Calculations on the reaction H2O* + Cl* → HCl* + OH* on Si-terminated C49-TiSi2(021) (axes a < c < b) with harmonic transition-state theory on RPBE//rev-vdW-DF2 yield a lg(k_f/s⁻¹) at 200 °C, site-normalised, unit coverages of 4.4, a lg(k_f/s⁻¹) at 300 °C, site-normalised, unit coverages of 5.7, a lg(k_f/s⁻¹) at 400 °C, site-normalised, unit coverages of 6.6 and a log10(k_rev/s⁻¹) at 300 °C, per site at unit coverages of 5.6.

Calculations on the elementary step HCOOH* + Br* → HCOO* + HBr* on Mo(110) with harmonic transition-state theory on rev-vdW-DF2 (remark: this method missed its lab check on barriers) yield a lg(k_f/s⁻¹) at 200 °C, site-normalised, unit coverages of -1.1, a lg(k_f/s⁻¹) at 300 °C, site-normalised, unit coverages of 1.4, a lg(k_f/s⁻¹) at 400 °C, site-normalised, unit coverages of 3.1 and a log10(k_rev/s⁻¹) at 300 °C, per site at unit coverages of 12.1.